Computed values

* NbSe₂ in P6₃/mmc: MGGAC electronic DOS in a window of about ±0.4 eV centered on the Fermi energy 0.606 states/eV per atom
* BaAu₂Sn in P6₃/mmc: HSE06 hybrid DFT electronic DOS in a window of about ±0.4 eV centered on the Fermi energy 0.385 states/eV per atom